Calculated properties

We ran optB88-vdW on a neutral scandium vacancy in ScZrP$_{2}$ [R-3m] (relative to the pure elements, supercell of 52 atoms) (remark: doubtful: it includes the strain energy of another functional's geometry) and found that its defect formation enthalpy ΔH$_{f}$ is 4.0 eV. We ran DFT (PBEsol) on a neutral tellurium vacancy (6-fold site) in La$_{4}$Te$_{7}$ [Cmm2] (La-rich environment, 33 atoms per supercell) (remark: doubtful: it relaxed to a cell whose proportions differ from the given one's by over 8%) and found that its defect formation enthalpy ΔH$_{f}$ is -0.8 eV. When neutral oxygen in an interstitial position in V$_{5}$B$_{2}$Ge [I4/mcm] (relative to the pure elements, supercell of 32 atoms) is calculated with DFT (PBEsol), the defect formation enthalpy ΔH$_{f}$ is -2.7 eV. We ran r²SCAN+SOC on a neutral gallium vacancy (3-fold site) in La$_{2}$Cu$_{3}$Ga$_{6}$ [P31m] (relative to the pure elements, supercell of 33 atoms) (remark: doubtful: it includes the strain energy of another functional's geometry) and found that its defect formation enthalpy ΔH$_{f}$ is 1.9 eV. We ran DFT-LDA on a neutral Si-on-Cu antisite (next to 2 Cu and 1 Si) in Ca3Cu4Si2 [C2/m] (27-atom cell, from the pure elements) (remark: doubtful: it includes the strain energy of another functional's geometry) and found that its defect formation enthalpy ΔH$_{f}$ is -1.2 eV. We ran r²SCAN+SOC on a neutral Ba interstitial in BaRhPd2Ga4 [R-3m] (32-atom cell, from the pure elements) (remark: doubtful: it includes the strain energy of another functional's geometry) and found that its defect formation enthalpy ΔH$_{f}$ is 3.3 eV. We ran r²SCAN+rVV10 on neutral sulfur on the selenium site (site 1 of 2) in Pb$_{7}$S$_{4}$Se$_{3}$ [C2/m] (relative to the pure elements, supercell of 42 atoms) and found that its defect formation enthalpy ΔH$_{f}$ is -0.1 eV. We ran optB88-vdW on a neutral B vacancy in CsBC4N4 [C2/c] (40-atom cell, from the pure elements) (remark: doubtful: it includes the strain energy of another functional's geometry) and found that its defect formation enthalpy ΔH$_{f}$ is 4.5 eV. We ran hybrid DFT (HSE06) on a neutral copper vacancy in Ba$_{4}$Cu$_{3}$O$_{6}$Se [Im-3m] (relative to the pure elements, supercell of 28 atoms) (remark: doubtful: it includes the strain energy of another functional's geometry) and found that its defect formation enthalpy ΔH$_{f}$ is 1.2 eV. When a neutral nickel vacancy (site 2 of 2) in CoNi$_{2}$CuAl$_{4}$ [P4mm] (relative to the pure elements, supercell of 32 atoms) is calculated with vdW-DF2 (remark: doubtful: it includes the strain energy of another functional's geometry), the defect formation enthalpy ΔH$_{f}$ is 0.7 eV. When a neutral gallium vacancy (site 1 of 3) in ordered In$_{0.5}$Ga$_{1.5}$NAs [Pm] (relative to the pure elements, supercell of 32 atoms) is calculated with PET-OMat-S (machine-learned potential), the defect formation enthalpy ΔH$_{f}$ is 1.8 eV. When a neutral Al interstitial in SrCaAl4O8 [Imm2] (42-atom cell, from the pure elements) is calculated with DFT (r2SCAN), the defect formation enthalpy ΔH$_{f}$ is 4.3 eV. When a neutral manganese vacancy in BaMnIrAs$_{2}$ [I-4m2] (relative to the pure elements, supercell of 25 atoms) is calculated with PET-OMat-S (machine-learned potential) (remark: not the ground state), the defect formation enthalpy ΔH$_{f}$ is 0.6 eV. We ran DFT (r2SCAN) on neutral titanium on the cobalt site (next to 6 Co, 2 Ru, 2 Ti and 2 W) in TiWRu$_{3}$Co$_{3}$ [P4mm] (relative to the pure elements, supercell of 32 atoms) and found that its defect formation enthalpy ΔH$_{f}$ is -0.2 eV. When neutral molybdenum on the niobium site (site 2 of 2) in Nb$_{3}$MoN$_{4}$ [P-6m2] (relative to the pure elements, supercell of 32 atoms) is calculated with PET-OMat-S (machine-learned potential), the defect formation enthalpy ΔH$_{f}$ is 1.7 eV. When a neutral vanadium vacancy in KVCl$_{6}$ [F-43m] (relative to the pure elements, supercell of 32 atoms) is calculated with DFT (r2SCAN), the defect formation enthalpy ΔH$_{f}$ is 7.0 eV. When a neutral nickel vacancy in Ca$_{3}$Ni$_{2}$Zn$_{2}$Sb$_{4}$ [P-3m1] (relative to the pure elements, supercell of 33 atoms) is calculated with hybrid DFT (HSE06) (remark: doubtful: it includes the strain energy of another functional's geometry), the defect formation enthalpy ΔH$_{f}$ is -0.6 eV. We ran r²SCAN+SOC on a neutral Ti vacancy (6-fold site) in Ti10VSb5 [C2] (32-atom cell, from the pure elements) (remark: doubtful: it includes the strain energy of another functional's geometry) and found that its defect formation enthalpy ΔH$_{f}$ is 1.3 eV. When a neutral carbon vacancy (site 1 of 5) in ZrTi$_{3}$CrC$_{5}$ [R3m] (relative to the pure elements, supercell of 40 atoms) is calculated with r²SCAN+rVV10 (remark: doubtful: the cells may differ in a second way, such as a distortion that only some of them made, so their differences needn't come from the stated change), the defect formation enthalpy ΔH$_{f}$ is 1.0 eV. We ran hybrid DFT (HSE06) on a neutral oxygen self-interstitial in K$_{4}$Ta$_{3}$BiO$_{12}$ [Im-3m] (relative to the pure elements, supercell of 40 atoms) (remark: doubtful: it includes the strain energy of another functional's geometry) and found that its defect formation enthalpy ΔH$_{f}$ is 3.0 eV. When a neutral platinum vacancy (next to 3 Au, 6 Cu and 3 Pt) in Pt$_{3}$Au$_{2}$Cu$_{4}$ [C2/m] (relative to the pure elements, supercell of 36 atoms) is calculated with r²SCAN+SOC (remark: doubtful: it includes the strain energy of another functional's geometry), the defect formation enthalpy ΔH$_{f}$ is 1.0 eV. We ran r²SCAN+D4 on a neutral zinc vacancy (site 3 of 3) in KNaZn$_{3}$O$_{4}$ [Cm] (relative to the pure elements, supercell of 27 atoms) and found that its defect formation enthalpy ΔH$_{f}$ is 5.3 eV. When a neutral P vacancy in Ga4N3P [R3m] (32-atom cell, from the pure elements) is calculated with r²SCAN+SOC, the defect formation enthalpy ΔH$_{f}$ is 0.8 eV. When a neutral strontium vacancy in Sr$_{2}$IrInO$_{6}$ [C2/m] (relative to the pure elements, supercell of 30 atoms) is calculated with DFT (PBEsol), the defect formation enthalpy ΔH$_{f}$ is 6.5 eV. When a neutral gold vacancy in YAuSi [P-6m2] (relative to the pure elements, supercell of 36 atoms) is calculated with hybrid DFT (HSE06) (remark: doubtful: it includes the strain energy of another functional's geometry), the defect formation enthalpy ΔH$_{f}$ is 2.3 eV. We ran hybrid DFT (HSE06) on a neutral sulfur vacancy (site 2 of 3) in a sheet of TiSnS$_{3}$Se (relative to the pure elements, supercell of 36 atoms) (remark: doubtful: it includes the strain energy of another functional's geometry) and found that its defect formation enthalpy ΔH$_{f}$ is 0.4 eV. When a neutral O interstitial in HfTa3C2 [P63/mmc] (48-atom cell, from the pure elements) is calculated with DFT (PBEsol), the defect formation enthalpy ΔH$_{f}$ is -4.8 eV. We ran DFT (PBEsol) on a neutral In vacancy in PdAu2In [P4/mmm] (32-atom cell, from the pure elements) and found that its defect formation enthalpy ΔH$_{f}$ is 1.2 eV. When a neutral arsenic vacancy in ordered GaP$_{0.5}$As$_{0.5}$ [P2$_{1}$/m] (relative to the pure elements, supercell of 32 atoms) is calculated with DFT (r2SCAN), the defect formation enthalpy ΔH$_{f}$ is 2.7 eV. When neutral oxygen in an interstitial position in In$_{3}$Ga$_{3}$P$_{4}$As$_{2}$ [Pmm2] (relative to the pure elements, supercell of 24 atoms) is calculated with DFT-LDA (remark: doubtful: it includes the strain energy of another functional's geometry), the defect formation enthalpy ΔH$_{f}$ is -2.2 eV. We ran hybrid DFT (HSE06) on neutral oxygen in an interstitial position in RbAgPtF$_{6}$ [P312] (relative to the pure elements, supercell of 27 atoms) (remark: doubtful: it includes the strain energy of another functional's geometry) and found that its defect formation enthalpy ΔH$_{f}$ is 2.1 eV. We ran hybrid DFT (HSE06) on a neutral selenium vacancy (site 4 of 4) in ordered PtS$_{0.25}$SeTe$_{0.75}$ [Cm] (relative to the pure elements, supercell of 24 atoms) (remark: doubtful: it includes the strain energy of another functional's geometry) and found that its defect formation enthalpy ΔH$_{f}$ is 1.7 eV.